## Ga$_{2}$RhMg (P2$_{1}$/c, no. 14)
r²SCAN results
elastic tensor component C$_{46}$: 4.4 GPa

## PuCuSrS$_{3}$ (Cmcm, no. 63)
r²SCAN results
remark: elastically unstable
elastic tensor component C$_{11}$: 125 GPa
elastic tensor component C$_{12}$: 39.4 GPa
elastic tensor component C$_{13}$: 21.5 GPa
elastic tensor component C$_{22}$: 78.8 GPa
elastic tensor component C$_{23}$: 35.0 GPa
elastic tensor component C$_{33}$: 91.9 GPa

## C6H4PbS2 (P21/c)
r2SCAN+rVV10 results
elastic tensor component C$_{44}$: 6.3 GPa
elastic tensor component C$_{55}$: 10.6 GPa
elastic tensor component C$_{66}$: 12.7 GPa
elastic tensor component C$_{15}$: 0.1 GPa
elastic tensor component C$_{25}$: 3.7 GPa
elastic tensor component C$_{35}$: 18.3 GPa

## monoclinic Pr₃RuI₃ (P2₁/m, no. 11)
r2SCAN+rVV10 results
elastic tensor component C$_{44}$: 13.2 GPa
elastic tensor component C$_{55}$: 12.4 GPa
elastic tensor component C$_{66}$: 18.7 GPa
elastic tensor component C$_{15}$: -2.5 GPa
elastic tensor component C$_{25}$: -0.1 GPa
elastic tensor component C$_{35}$: -2.0 GPa

## Sc2HfZnN (P4/mmm)
r²SCAN results
elastic tensor component C$_{11}$: 262 GPa
elastic tensor component C$_{12}$: 48.5 GPa
elastic tensor component C$_{13}$: 60.0 GPa
elastic tensor component C$_{33}$: 320 GPa
elastic tensor component C$_{44}$: 95.0 GPa
elastic tensor component C$_{66}$: 90.3 GPa

## Ba2Ca(BO3)2 (C2/m)
r²SCAN results
elastic tensor component C$_{46}$: 9.1 GPa

## Y2CuGa2 (C2/m)
r²SCAN results
elastic tensor component C$_{44}$: 58.1 GPa
elastic tensor component C$_{55}$: 48.0 GPa
elastic tensor component C$_{66}$: 52.3 GPa
elastic tensor component C$_{15}$: 0.0 GPa
elastic tensor component C$_{25}$: 6.7 GPa
elastic tensor component C$_{35}$: 1.2 GPa

## ordered Ba$_{0.5}$Ca$_{0.5}$PtGa$_{2}$ (Amm2, no. 38)
r²SCAN results
elastic tensor component C$_{11}$: 99.0 GPa
elastic tensor component C$_{12}$: 68.9 GPa
elastic tensor component C$_{13}$: 41.5 GPa
elastic tensor component C$_{22}$: 132 GPa
elastic tensor component C$_{23}$: 39.8 GPa
elastic tensor component C$_{33}$: 69.0 GPa

## Cu (R-3m, no. 166)
r²SCAN results
elastic tensor component C$_{11}$: 251 GPa
elastic tensor component C$_{12}$: 140 GPa
elastic tensor component C$_{13}$: 101 GPa
elastic tensor component C$_{33}$: 288 GPa
elastic tensor component C$_{44}$: 46.6 GPa
elastic tensor component C$_{14}$: 8.6 GPa

## Zr$_{2}$Li$_{6}$O$_{7}$ (C2/c, no. 15)
r²SCAN results
elastic tensor component C$_{46}$: -2.5 GPa

## V$_{2}$Zn$_{2}$O$_{7}$ (P-1, no. 2)
r²SCAN results
elastic tensor component C$_{11}$: 172 GPa
elastic tensor component C$_{12}$: 95.4 GPa
elastic tensor component C$_{13}$: 84.1 GPa
elastic tensor component C$_{22}$: 169 GPa
elastic tensor component C$_{23}$: 90.2 GPa
elastic tensor component C$_{33}$: 154 GPa

## Mg$_{2}$Ca (Fd-3m, no. 227)
r²SCAN results
elastic tensor component C$_{11}$: 53.3 GPa
elastic tensor component C$_{12}$: 20.8 GPa
elastic tensor component C$_{44}$: 28.7 GPa

## K$_{2}$Te$_{2}$O$_{5}$ (P2$_{1}$/c, no. 14)
r²SCAN results
elastic tensor component C$_{44}$: 22.2 GPa
elastic tensor component C$_{55}$: 14.3 GPa
elastic tensor component C$_{66}$: 12.8 GPa
elastic tensor component C$_{15}$: 1.4 GPa
elastic tensor component C$_{25}$: 0.6 GPa
elastic tensor component C$_{35}$: 1.9 GPa

## Ir$_{2}$RuNb (P4/mmm, no. 123)
r²SCAN results
elastic tensor component C$_{11}$: 477 GPa
elastic tensor component C$_{12}$: 247 GPa
elastic tensor component C$_{13}$: 241 GPa
elastic tensor component C$_{33}$: 494 GPa
elastic tensor component C$_{44}$: 247 GPa
elastic tensor component C$_{66}$: 255 GPa

## Au$_{2}$CaF$_{8}$ (P4/mcc, no. 124)
r²SCAN results
elastic tensor component C$_{11}$: 39.0 GPa
elastic tensor component C$_{12}$: 1.2 GPa
elastic tensor component C$_{13}$: 16.6 GPa
elastic tensor component C$_{33}$: 61.3 GPa
elastic tensor component C$_{44}$: 21.5 GPa
elastic tensor component C$_{66}$: 13.9 GPa

## MnK$_{3}$O$_{3}$ (P2$_{1}$/c, no. 14)
r2SCAN+U results
elastic tensor component C$_{46}$: 1.3 GPa

## Sc5MgIn6 (Immm)
r²SCAN results
elastic tensor component C$_{44}$: 52.1 GPa
elastic tensor component C$_{55}$: 36.9 GPa
elastic tensor component C$_{66}$: 50.9 GPa

## V$_{5}$CoO$_{12}$ (P1, no. 1)
r2SCAN+U results
elastic tensor component C$_{11}$: 119 GPa
elastic tensor component C$_{12}$: 48.1 GPa
elastic tensor component C$_{13}$: 48.1 GPa
elastic tensor component C$_{22}$: 121 GPa
elastic tensor component C$_{23}$: 34.0 GPa
elastic tensor component C$_{33}$: 124 GPa

## C$_{2}$H$_{4}$N$_{12}$ (P2$_{1}$/c, no. 14)
r2SCAN+rVV10 results
elastic tensor component C$_{46}$: 1.4 GPa

## Bi$_{2}$ScBa (C2/m, no. 12)
r2SCAN+rVV10 results
elastic tensor component C$_{46}$: 4.8 GPa

## Ba3Mn2S6 (I4/mmm)
r2SCAN+rVV10 results
elastic tensor component C$_{11}$: 90.2 GPa
elastic tensor component C$_{12}$: 48.6 GPa
elastic tensor component C$_{13}$: 34.1 GPa
elastic tensor component C$_{33}$: 83.3 GPa
elastic tensor component C$_{44}$: 20.4 GPa
elastic tensor component C$_{66}$: 31.6 GPa

## ScPSe$_{2}$S$_{2}$ (P-1, no. 2)
r2SCAN+rVV10 results
elastic tensor component C$_{24}$: -1.5 GPa
elastic tensor component C$_{25}$: 0.5 GPa
elastic tensor component C$_{26}$: -4.8 GPa
elastic tensor component C$_{34}$: 2.9 GPa
elastic tensor component C$_{35}$: -0.4 GPa
elastic tensor component C$_{36}$: 0.5 GPa

## Pd$_{3}$MgCa$_{2}$Si$_{4}$ (P-4m2, no. 115)
r²SCAN results
elastic tensor component C$_{11}$: 142 GPa
elastic tensor component C$_{12}$: 61.0 GPa
elastic tensor component C$_{13}$: 84.4 GPa
elastic tensor component C$_{33}$: 152 GPa
elastic tensor component C$_{44}$: 37.3 GPa
elastic tensor component C$_{66}$: 29.6 GPa

## Co$_{2}$Ta$_{2}$Ti$_{3}$ (C2/m, no. 12)
r²SCAN results
elastic tensor component C$_{44}$: 15.2 GPa
elastic tensor component C$_{55}$: 56.9 GPa
elastic tensor component C$_{66}$: 64.1 GPa
elastic tensor component C$_{15}$: 7.9 GPa
elastic tensor component C$_{25}$: -6.4 GPa
elastic tensor component C$_{35}$: -10.3 GPa

## Y$_{2}$CaSi$_{3}$O$_{10}$ (P-1, no. 2)
r²SCAN results
elastic tensor component C$_{45}$: 9.6 GPa
elastic tensor component C$_{46}$: -9.7 GPa
elastic tensor component C$_{56}$: 1.5 GPa

## CaSrAs$_{2}$O$_{7}$ (P-1, no. 2)
r²SCAN results
elastic tensor component C$_{11}$: 127 GPa
elastic tensor component C$_{12}$: 30.0 GPa
elastic tensor component C$_{13}$: 47.3 GPa
elastic tensor component C$_{22}$: 133 GPa
elastic tensor component C$_{23}$: 35.1 GPa
elastic tensor component C$_{33}$: 116 GPa

## BaCo2GeAs (I4mm)
r²SCAN results
elastic tensor component C$_{11}$: 129 GPa
elastic tensor component C$_{12}$: 11.3 GPa
elastic tensor component C$_{13}$: 53.5 GPa
elastic tensor component C$_{33}$: 84.8 GPa
elastic tensor component C$_{44}$: 43.8 GPa
elastic tensor component C$_{66}$: 42.8 GPa

## In$_{3}$PtRh$_{2}$Mg$_{3}$ (P-62m, no. 189)
r²SCAN results
elastic tensor component C$_{11}$: 176 GPa
elastic tensor component C$_{12}$: 88.7 GPa
elastic tensor component C$_{13}$: 81.2 GPa
elastic tensor component C$_{33}$: 118 GPa
elastic tensor component C$_{44}$: 47.5 GPa

## C$_{4}$H$_{10}$Cu$_{2}$I$_{2}$N$_{2}$ (C2/c, no. 15)
r2SCAN+rVV10 results
elastic tensor component C$_{46}$: -2.8 GPa

## SnRhSr (C2/m, no. 12)
r²SCAN results
elastic tensor component C$_{46}$: 8.5 GPa

## C14H10N2NiO4S4 (P-1)
r2SCAN+rVV10 results
elastic tensor component C$_{44}$: 17.7 GPa
elastic tensor component C$_{55}$: 34.3 GPa
elastic tensor component C$_{66}$: 14.8 GPa
elastic tensor component C$_{14}$: -13.7 GPa
elastic tensor component C$_{15}$: -21.7 GPa
elastic tensor component C$_{16}$: 1.4 GPa

## HgRb$_{4}$As$_{2}$ (R-3m, no. 166)
r2SCAN+rVV10 results
elastic tensor component C$_{11}$: 26.5 GPa
elastic tensor component C$_{12}$: 10.5 GPa
elastic tensor component C$_{13}$: 7.9 GPa
elastic tensor component C$_{33}$: 37.0 GPa
elastic tensor component C$_{44}$: 4.2 GPa
elastic tensor component C$_{14}$: -0.8 GPa